| Compound | Symmetry | Method | Result |
|---|---|---|---|
| Sc2FeGeC | P4/mmm | r2SCAN | small-sphere absorption in water over the 400–700 nm range 14 μm²/μm³; small-sphere absorption in water over the 700–1350 nm range 6.5 μm²/μm³ |
| (Br3)(AsF6) | P-1 | r2SCAN+rVV10 | electron effective mass m_n* (density of states) 8.1 m0; 300 K effective density of conduction-band states N_C 5.8e+20 cm⁻³; energy offset of the second conduction band from the first 0.00 eV; effective hole mass 5.1 m0; valence band DOS mass 5.1 m0; VB effective density of states at 300 K 2.9e+20 cm⁻³ |
| BaMnAsF | P4/nmm | r2SCAN | mean-field critical temperature 1070 K; Curie–Weiss temperature -2100 K; bandwidth of spin-wave excitations 121 meV |
| Sc2WRuC3 | Cm | r2SCAN | mean Sc Bader volume 10.1 Å^3; mean W Bader volume 16.5 Å^3; mean Ru Bader volume 16.9 Å^3; mean C Bader volume 12.2 Å^3 |